First-principles data

C3 N3 Nb1 Ru1 Ti4 [Pm] / PBEsol / formation energy from the elements: -1.02 eV/atom
PdBi [P63/mmc], Cd substituting for Bi, 1 in 16 / PBE / lattice constant a: 4.309 Å / unit-cell parameter c: 5.740 Å / avg. dopant–NN distance (6 neighbors): 2.855 Å / volume change per atom: -0.768 %
N1 Re2 (101̄0) surface [P6₃/mmc], slab thickness = 9.9 Å / PBE / mean distance to the closest neighbouring atom: 2.142 Å / slab thickness between the outermost nuclei: 8.073 Å / shortest interatomic distance: 2.110 Å
K1 La1 O6 Ti2 (1 0 0) surface [I4̄2m], slab thickness = 5.5 Å / PBEsol / ionisation energy: 5.15 eV